Calculated properties

compound	case	functional	result
post-reaction complex of the abstraction NbBr5 + SiCl3 → NbBr4 + SiBrCl3 in the gas phase	doublet state	ωB97X-D3(BJ)	Nb-Br bond length (bond that breaks during the reaction) 2.93 angstrom; Nb-Br Mayer bond order (bond broken by the reaction) 0.30; r_Si–Br (bond formed during the reaction) 2.21 angstrom; MBO of the Si–Br bond that forms in the reaction 1.09
NbBr5 + HCOOH → Nb(HCOO)Br4 + HBr (gas-phase protonolysis)	-	ωB97X-D3(BJ)	length of the reacting Nb–Br bond in the first reactant 2.45 angstrom; Mayer bond order in reactant 1 of the Nb–Br bond involved in the reaction 1.16; Hirshfeld atomic charge on niobium in reactant 1 0.61 e; second reactant's reacting H–O bond length 0.97 angstrom; MBO(H–O) for the reacting bond in the second reactant 0.95